With rev-vdW-DF2 on r²SCAN+rVV10 geometries, we obtain for the reaction Al-O + HBr → Al-Br + H-O of one molecule with one Al-O bond in non-crystalline Al$_2$O$_3$ (single typical site: bond length 1.74 Å, Al under attack with 4 O neighbors, departing O with 3 Al neighbors and angles to the bond of 114° and 116°) (remark: the same calculation in r2SCAN+rVV10 missed its lab check on reaction energies; a learned potential made the glass; other bonds change too; the search is unsure in glasses with a metal; the attacked bond doesn't fully break) an energy of the product minus that of the free molecule plus the empty glass of 1.42 eV.

Calculations on the reaction Hf(MeCp)2Me(OMe) → Hf(MeCp)2(OMe)* + Me* (Hf(MeCp)2Me(OMe) = methoxo(methyl)bis(methylcyclopentadienyl)hafnium) at a full inhibitor layer of acetylacetone (enol) (bound by Hacac → C5H7O2* + ½ H2; 2.5 per nm²) on pristine Ru(0001) (1.57 nm² surface unit cell) with rev-vdW-DF2//r²SCAN+rVV10 (remark: not checked against measurements) yield a ΔE, separated reactants → adsorbed products of -0.40 eV.

Calculations on the dissociation of Si$_2$H$_6$* into SiH$_3$SiH$_2$* and H* on the Si-terminated C54 TiSi$_2$(111) surface precovered with 8.8 Br atoms/nm² (1.36 nm² surface supercell) with optB88-vdW//rev-vdW-DF2 (remark: not checked against measurements; the surface itself rearranges; the layer rearranges into a higher form than its reference, and a lower one may exist; an adsorbed state may be short-lived; the layer has a lower arrangement that the search missed; the search may have missed a lower arrangement of the layer; may include a further rebuilding of the surface; the layer is metastable) yield a reaction energy E$_{rxn}$, non-interacting separate adsorbates of 0.39 eV.

Calculations on CHCHC* → CHC* + CH* on Si-terminated tetragonal WSi$_2$(112) with r²SCAN+rVV10//rev-vdW-DF2 (remark: not checked against measurements; the surface itself rearranges) yield a reaction energy E$_{rxn}$, non-interacting separate adsorbates of -0.03 eV.

With RPBE//rev-vdW-DF2, we obtain for the dissociation step *CH$_2$NH$_2$ → *CH$_2$ + *NH$_2$ on the (111) facet of Al$_3$Sc terminated by both Al and Sc (remark: not checked against measurements) a reaction energy E$_{rxn}$, non-interacting separate adsorbates of -0.93 eV.

Calculations on splitting of chemisorbed Al(C$_2$H$_5$)F into adsorbed Al(C$_2$H$_5$) and a fluorine adatom on Al-terminated Al$_3$Ti(110) with RPBE//rev-vdW-DF2 (remark: this method puts whole depositions too far uphill) yield a reaction energy E$_{rxn}$, non-interacting separate adsorbates of 0.38 eV.

With optB88-vdW//rev-vdW-DF2, we obtain for the reaction Ir(acac)(CO)2* → Ir(acac)(CO)* + CO* on Al/Ir-terminated IrAl(110) (acac: acetylacetonate) (remark: this method puts whole depositions too far uphill) a reaction energy E$_{rxn}$, non-interacting separate adsorbates of -0.46 eV.

Calculations on the etch step (*Si)2(*SiF)GeF → the surface without it + GeF2(g) (GeF2 leaving, with its neighbour's F) on Si$_{0.5}$Ge$_{0.5}$(100)-(2×1) with its dimer atoms each bearing one F (Ge site with initial d(Ge–F) = 1.74 Å and d(Ge–Si) = 2.40, 2.41, 2.46 Å, 1.22 nm² supercell) with rev-vdW-DF2//r²SCAN+rVV10 (remark: not checked against measurements; one random arrangement of the alloy) yield a reaction energy to separated products at the most favourable site found of 3.92 eV.

Calculations on the reaction CoO(iPr-amd)* → CoO* + iPr-amd* on Co(0001) (iPr-amd: N,N'-diisopropylacetamidinate) with RPBE//rev-vdW-DF2 (remark: this method puts whole depositions too far uphill) yield a reaction energy E$_{rxn}$, non-interacting separate adsorbates of 0.58 eV.

Calculations on the reaction Si-O + HF → Si-F + H-O of one molecule with one Si-O bond in organosilicate glass (SiCOH) with CH3/Si = 2/3 (Si$_{27}$C$_{18}$O$_{45}$H$_{54}$ model) (site selected as typical, Si–O distance 1.63 Å, first shell of 3 O and 1 C for the attacked Si and 2 Si for the leaving O, Si–O–Si = 148°) with r²SCAN on r²SCAN+rVV10 geometries (remark: the same calculation in r2SCAN+rVV10 missed its lab check on reaction energies; the glass is a bond-switching model) yield an energy of the product minus that of the free molecule plus the empty glass of -0.25 eV.

Calculations on the dissociation step *Co(PF$_3$)$_4$ → *Co(PF$_3$)$_3$ + *PF$_3$ on the (110) facet of CoAl terminated by both Al and Co with rev-vdW-DF2 (remark: this method puts whole depositions too far uphill) yield a reaction energy E$_{rxn}$, non-interacting separate adsorbates of -1.39 eV.

Calculations on the reaction SiMe(NMe2)3 → C7H20N3Si* + H* (by C-H scission, on the surface's metal atoms; SiMe(NMe2)3 = tris(dimethylamino)(methyl)silane) on bare TiN(100) surface (1.16 nm² surface unit cell) with RPBE//r²SCAN+rVV10 (remark: not checked against measurements) yield a ΔE, separated reactants → adsorbed products of 2.05 eV.

Calculations on the elementary step SiBrI* + * → SiI* + Br* on tetragonal MoSi$_2$(112) with Si termination with rev-vdW-DF2 (remark: not checked against measurements; the surface itself rearranges) yield a reaction energy E$_{rxn}$, non-interacting separate adsorbates of -0.32 eV.

Calculations on the Al(CH$_3$)$_3$I* + TaI$_4$* → Al(CH$_3$)$_2$I* + Ta(CH$_3$)I$_4$* step on the (110) surface of Al$_3$Ta with Al termination with r²SCAN+rVV10//rev-vdW-DF2 (remark: this method puts whole depositions too far uphill) yield a reaction energy E$_{rxn}$, non-interacting separate adsorbates of 0.12 eV.

With rev-vdW-DF2, we obtain for CH3CHC(O)CCHC* + O* -> CH2CHC(O)CCHC* + OH* on Mo (110) (remark: not checked against measurements) a reaction energy E$_{rxn}$, non-interacting separate adsorbates of 0.55 eV.

With HSE06-D3(BJ)//r²SCAN+rVV10, we obtain for the reaction O-H* + InCp → O-In* + CpH (InCp = (cyclopentadienyl)indium) on amorphous SiO$_2$ with 4.1 OH per 100 Å² of surface (1.45 nm² surface unit cell) (remark: not checked against measurements; one patch of a glass that a learned potential made; the slab has a lower form) a ΔE, separated reactants → adsorbed products of -0.71 eV, an overall reaction energy, separated reactants to separated products of -0.11 eV and an E$_{des}$ of the gaseous product of 0.60 eV.

With rev-vdW-DF2, we obtain for the reaction Al(dmap)I2* → AlI2* + dmap* on Al/Ni-terminated NiAl(110) (dmap: 1-dimethylamino-2-propoxide) (remark: this method puts whole depositions too far uphill; a bond is so stretched that an adsorbate may be little more than its pieces) a reaction energy E$_{rxn}$, non-interacting separate adsorbates of 0.50 eV.

Calculations on the reaction H* + H* → H2(g) (recombinative desorption) at the two atoms of one dimer (Ge-H and Ge-H) on otherwise clean Ge(001) surface in its 2×1 reconstruction under +1.5% in-plane strain (surface cell area 2.64 nm²) with HSE06-D3(BJ)//r²SCAN+rVV10 (remark: not checked against measurements) yield a ΔE$_{rxn}$ (separated products) of 1.21 eV, a surface reaction energy excluding product desorption of 1.12 eV and a desorption energy of the gas-phase product of 0.09 eV.

Calculations on the decomposition of chemisorbed or physisorbed SiF2I2 to surface-bound SiFI2 and F on Co/Si-terminated CoSi(100) with r²SCAN+rVV10//rev-vdW-DF2 (remark: not checked against measurements; the slab's lower magnetic state isn't used) yield a reaction energy E$_{rxn}$, non-interacting separate adsorbates of -1.08 eV.

Calculations on the reaction HfCp(NMe2)3 → C11H22HfN3* + H* (by C-H scission; HfCp(NMe2)3 = (cyclopentadienyl)tris(dimethylamido)hafnium) at a full inhibitor layer of aniline (bound by aniline → C6H6N* + ½ H2; 2.0 per nm²), less one molecule per cell, on bare W(110) (1.48 nm² cell) with r²SCAN+rVV10 (remark: not checked against measurements) yield a ΔE, separated reactants → adsorbed products of -3.94 eV.

With rev-vdW-DF2, we obtain for splitting of chemisorbed SiHI into adsorbed SiH and an iodine adatom on Si-terminated Mo$_3$Si(110) (remark: not checked against measurements) a reaction energy E$_{rxn}$, non-interacting separate adsorbates of -0.19 eV.

With optB88-vdW//rev-vdW-DF2, we obtain for the CCHCHCCHCHCH$_2$CO* + O* → CCHCHCCHCHCHCO* + OH* step on the (211) surface of Rh (remark: not checked against measurements) a reaction energy E$_{rxn}$, non-interacting separate adsorbates of -0.13 eV.

With rev-vdW-DF2, we obtain for the surface dissociation step AlF$_2$I* + * → AlFI* + F* on Al/Rh-terminated RhAl(110) (remark: this method puts whole depositions too far uphill; a pose with a barely broken bond is lower) a reaction energy E$_{rxn}$, non-interacting separate adsorbates of 0.38 eV.

Calculations on the reaction SiH4* + I* → SiH3* + HI* on Si-terminated TaSi2(10-12) with optB88-vdW//rev-vdW-DF2 (remark: not checked against measurements; the surface itself rearranges) yield a reaction energy E$_{rxn}$, non-interacting separate adsorbates of 1.12 eV.